BiSbSTe2, freestanding sheet, parallel-stacked bilayer, Te on top of S by r²SCAN+D3(BJ) (remark: doubtful) => E_vac − E_CBM 5.69 eV
Zn2PI, freestanding sheet, double layer, interlayer rotation 180°, I at the P top site by PBE+D3(BJ) (remark: doubtful) => E_vac − E_CBM 3.68 eV
Bi2Se2Te, freestanding sheet, double layer, interlayer rotation 180°, Se at the Te top site by DFT (r2SCAN) => E_vac − E_CBM 4.69 eV
InS, freestanding sheet by DFT (r2SCAN) => E_vac − E_CBM 4.33 eV
PtSe2, freestanding sheet by PBE+D3(BJ) => E_vac − E_CBM 4.32 eV
WS2, freestanding sheet, double layer, interlayer rotation 180°, S–S eclipsed across the interface by optB88-vdW => E_vac − E_CBM 4.10 eV
SnSb2Te4, freestanding sheet, two stacked monolayers, same orientation, tellurium above deeper-lying tellurium by DFT (LDA) => E_vac − E_CBM 4.61 eV
Bi2Te2S, freestanding sheet, double layer, interlayer rotation 180°, Te–Te eclipsed across the interface by PBE+D3(BJ) => E_vac − E_CBM 4.43 eV
MoSe2, freestanding sheet, parallel-stacked bilayer with Se in the hollow position by rev-vdW-DF2 (remark: doubtful) => E_vac − E_CBM 4.14 eV
GaInSe2, freestanding sheet, 180°-twisted bilayer with Se in the hollow position by PBE+D3(BJ) (remark: doubtful) => E_vac − E_CBM 4.74 eV
MoS2, freestanding sheet, parallel bilayer, S-on-S stacking by rev-vdW-DF2 => E_vac − E_CBM 4.39 eV
In2SeS, freestanding sheet, parallel-stacked bilayer with Se in the hollow position by PBE+D3(BJ) (remark: doubtful) => E_vac − E_CBM 4.86 eV